Crystal	Space group	Method	Remark	Basal-plane ρ_e-ph at 300 K [micro-ohm cm]	Phonon-limited electrical resistivity ρ_c at 300 K [micro-ohm cm]	EPC constant λ	300 K electron mean free path [nm]
ZrSnTe	P4/nmm	r2SCAN	doubtful	22.83	223.3	0.117	14.30